rSCAN gives neutral Vac_W in ordered TaW₀.₅Mo₀.₅ (space group F4̄3m, cubic) (32-atom cell, μi = μi(pure element)) (remark: doubtful: it includes the strain energy of another functional's geometry) a defect formation energy of 4.3 eV.
MS1 predicts that neutral Vac_Si in YAuSi (space group P6̄m2, hexagonal) (supercell of 36 atoms) has a density of states within about 0.4 eV of the Fermi level of 0.510 states/eV per atom.